V6Ge2P (space group P31m), neutral vanadium-on-Ge antisite, 27-atom simulation cell by r2SCAN+D3(BJ) => density of states within about 0.4 eV of the Fermi energy 0.709 states/eV per atom
Mg17Ba2 (space group R-3m), neutral Mg vacancy (12-fold site), 38-atom simulation cell by PBEsol+D3(BJ) => density of states within about 0.4 eV of the Fermi energy 0.539 states/eV per atom
SnAg2Ba5 (space group Fmmm) by DFT-r2SCAN => density of states within about 0.4 eV of the Fermi energy 0.883 states/eV per atom
TlAuSe (space group C2/m), P substituting for Se, 1 in 12 by DFT-PBEsol => density of states within about 0.4 eV of the Fermi energy 0.208 states/eV per atom